## GaInSc₂O₆ [#8], +2.4% biaxial strain in the (001) plane, other dimensions held
DFT (PBEsol) results
theoretical E_g: 3.0 eV

## Au2S3 [Fdd2]
vdW-DF-C09 results
theoretical E_g: 0.0 eV

## ZrHfGe₂O₈ [#82], +2% biaxial strain in the (001) plane, other dimensions held
HSE06@PBE results
theoretical E_g: 5.6 eV

## BaFCl [#129], on the lattice of SrFCl
DFT (r2SCAN) results
theoretical E_g: 5.6 eV

## KLiPbN2 [P-4m2]
DFT (PBEsol) results
remark: doubtful: the gap is so narrow that the bands may be crossed or inverted
theoretical E_g: 0.1 eV

## 2H-GaAs, +1.5% biaxial strain in the (0001) plane, other dimensions held
hybrid DFT (HSE06) results
theoretical E_g: 1.1 eV
measured: unstrained GaAs (F-43m): band gap 1.4 eV (300 K)

## InGa2AlP4 [Cm]
DFT-LDA results
theoretical E_g: 1.3 eV

## SrHfP2 [R-3m], at 1 GPa
revPBE results
theoretical E_g: 0.0 eV